Simulation summary

With r²SCAN, we obtain for K2CuAl3Te6 in C2/c a shear modulus of 12 GPa and a tensile modulus of 30 GPa.
Calculations on PbHfGeO5 in P-1 with r²SCAN yield a shear modulus of 50 GPa and a tensile modulus of 126 GPa.
Calculations on WRu7 in P-6m2 with r²SCAN yield a shear modulus of 199 GPa and a tensile modulus of 498 GPa.
Calculations on neighborite (NaMgF3) with r²SCAN yield a shear modulus of 47 GPa and a tensile modulus of 117 GPa. As measured, it has a shear modulus of 46.7 GPa (perovskite, 298 K, Voigt-Reuss-Hill average).
Calculations on BiCuO2 in Pbca with r2SCAN+U yield a shear modulus of 21 GPa and a tensile modulus of 53 GPa.
Calculations on Ga3GeSbAs2 in Imm2 with r2SCAN+rVV10 yield a shear modulus of 43 GPa and a tensile modulus of 107 GPa.
With r2SCAN+U, we obtain for BiMnO(PO4) in P-1 a shear modulus of 33.3 GPa and a tensile modulus of 85.9 GPa.
With r²SCAN, we obtain for MnFeNi2B4 in Pm a shear modulus of 145 GPa and a tensile modulus of 360 GPa.
Calculations on NiBeAs in F-43m with r²SCAN yield a shear modulus of 24 GPa and a tensile modulus of 68 GPa.
Calculations on ZrN in P-3m1 with r2SCAN+rVV10 yield a shear modulus of 158 GPa and a tensile modulus of 395 GPa. Experiment gives ZrN (Fm-3m) a shear modulus of 160 GPa. Experiment gives ZrN (fcc, Fm-3m) a Young's modulus of 510 GPa.
With r²SCAN, we obtain for Ca4Pd in I4/mmm a shear modulus of 14 GPa and a tensile modulus of 34 GPa.
With r²SCAN, we obtain for Y6Sc7Te14 in R-3 a shear modulus of 30 GPa and a tensile modulus of 77 GPa.